Computed values

| crystal | symmetry | method | E_f [eV/atom] | experiment |
|---|---|---|---|---|
| orthorhombic LiBeH3 | #20 | r2SCAN | -0.25 | - |
| Ag5Ni2Sb2O10 | C2/m | r²SCAN+U | -0.98 | - |
| tetragonal LuMo2Al4 | #139 | r2SCAN | -0.41 | - |
| monoclinic Mn(HCO3)2 (manganous bicarbonate) | #15 | r²SCAN+U+rVV10 | -1.49 | - |
| BaAlBO4 | P31c | r2SCAN | -3.09 | - |
| monoclinic KSiO2(OH) | #4 | r²SCAN+rVV10 | -2.37 | - |
| hexagonal RuRh2B3 | #194 | r2SCAN | -0.37 | - |
| tetragonal PbF2 (lead difluoride) | #129 | PBE0 | -2.36 | PbF2 (orthorhombic, Pnma): formation enthalpy = -664 kJ/mol |
| K2CuCl4 | I4/mmm | r2SCAN | -1.61 | K2CuCl4 (phase not stated): formation enthalpy = -1104 kJ/mol (single crystal, 298.15 K) |
| orthorhombic LiSr2AlGe2 | #44 | r2SCAN | -0.56 | - |
| cubic ZrO2 | Fm-3m | r2SCAN | -3.69 | ZrO2 (monoclinic, P21/c): formation enthalpy = -1100 kJ/mol (298 K) |
| tetragonal TiTa2O3 | #123 | PBE | -2.17 | - |